First-principles data

Calculations on tetragonal SnCuNi [I4mm] (at p = 8 GPa) with GGA-PBEsol yield a density of states within about 0.2 eV of the Fermi level of 0.372 states/eV per atom and a mean Fermi velocity of 7.292 10⁵ m/s.

Calculations on orthorhombic TaW₃B₄ [Amm2] (ε_biax = +1% in the (100) plane) with GGA-PBEsol yield a density of states within about 0.2 eV of the Fermi level of 0.326 states/eV per atom, an energy relative to the unstrained cell of 4.023 meV/atom and a mean in-plane stress, positive in tension of 6.168 GPa.

Calculations on rhombohedral MnLa₂CoO₆ with AM05 yield a density of states within about 0.2 eV of the Fermi level of 0.545 states/eV per atom, a spin polarisation near the Fermi level of -81.57 % and a largest spin moment on one atom of 2.840 μB.

Calculations on Ta3Ir2PdGaAlIn [Pm] with GGA-PBEsol yield a density of states within about 0.2 eV of the Fermi level of 0.453 states/eV per atom.

Calculations on orthorhombic Ga₃ZnTi₂ [Cmmm] (-0.5% uniaxial deformation along [100]) with GGA-PBEsol yield a density of states within about 0.2 eV of the Fermi level of 0.440 states/eV per atom, an energy relative to the unstrained cell of 0.206 meV/atom and a uniaxial stress, positive in tension of -0.873 GPa.

With GGA-PBEsol, we obtain for orthorhombic V₂Co₄Si₃Ge [Amm2] (remark: doubtful) a density of states within about 0.2 eV of the Fermi level of 0.720 states/eV per atom and a largest spin moment on one atom of 0.876 μB.

With DFT-LDA, we obtain for orthorhombic CoNb₅ [Cmmm] a density of states within about 0.2 eV of the Fermi level of 0.975 states/eV per atom.

Calculations on orthorhombic Ga₄Nb₃Ti [Pmm2] ((001) plane strained biaxially by +3%, remaining dimensions unchanged) with GGA-PBEsol yield a density of states within about 0.2 eV of the Fermi level of 0.464 states/eV per atom, an energy relative to the unstrained cell of 31.33 meV/atom and a mean in-plane stress, positive in tension of 9.615 GPa.